According to r²SCAN, Ca$_3$Mg$_3$Zn$_2$ (P-62m, #189) (remark: metallic, and in good metals electrons carry most of the heat) has a K/μ of 2.42, a speed of longitudinal sound waves of 4.49 km/s, a speed of sound (transverse waves) of 2.32 km/s, an average sound velocity of 2.59 km/s, a T$_D$ of 258 K and a minimum lattice thermal conductivity of 0.57 W m⁻¹ K⁻¹.
According to HSE06, YS2 (P21/c) has a computed energy band gap of 1.1 eV.
According to r²SCAN, KBaRhO$_3$ (C2/m, #12) has a magnetization M of 0.0 Bohr magnetons per atom.
At the r²SCAN level, HfRhPdZn (F-43m, #216) shows a real part of the dielectric function at 633 nm of -2.0 and an ε$_2$ at 633 nm of 9.7.
At the r²SCAN level, GdCu$_4$Tl (F-43m, #216) shows an enthalpy of formation of -0.2 eV atom⁻¹.
At the r²SCAN level, Sc$_3$HfIn$_4$ (Pmma, #51) shows a mean atomic volume of 22 A^3/atom.
At the HSE06 level, C10H14 (P21/c) shows a computed energy band gap of 4.9 eV.
At the r²SCAN level, Ir-193 Moessbauer spectrometry of LaIr$_2$Zn$_5$ (Immm, #71) shows an Ir isomer shift δ (vs. Ir metal) of 1.00 mm/s.
At the r²SCAN level, Zr$_4$C$_2$AsS (P-6m2, #187) shows a D(E$_F$) of 0.37 per eV per atom.
At the r²SCAN level, Zr$_2$FePd (P4/mmm, #123) shows a mean atomic volume of 18 A^3/atom.
According to r2SCAN+rVV10, Ta$_5$Te$_8$ (C2/m, #12) has a maximum ρλ over the transport axes of 98.8 ×10⁻¹⁶ Ω m² and a transport spin polarisation of 3 %.
According to r²SCAN, La$_2$FePt$_3$Si$_4$ (P-4m2, #115) has a number of 5d electrons per lanthanum atom in filled states of 2.3, a lanthanum 5d band centre (filled states only, Fermi level at zero) of -2.94 eV, a number of 4f electrons per lanthanum atom in filled states of 0.2, a lanthanum 4f band centre (filled states only, Fermi level at zero) of -2.11 eV, a number of 3d electrons per iron atom in filled states of 6.7 and an iron 3d band centre (filled states only, Fermi level at zero) of -2.52 eV.
According to r²SCAN, Sc2MoRh9 (P4/mmm) has a D(E$_F$) of 0.89 per eV per atom.
At the r2SCAN+rVV10 level, TlPdH$_2$Cl$_8$ (P-1, #2) shows a hole mass m$_h$ at 5 degrees from [110] of 31 mₑ.
At the r2SCAN+U level, K3NaPu2O6 (C2/c) shows a magnetization of 0.47 T.
At the r²SCAN level, Y$_8$PSe$_4$S$_3$ (R-3m, #166) shows a NN Y–P separation of 2.72 Å, a NN Y–S separation of 2.74 Å and a NN Y–Se separation of 2.93 Å.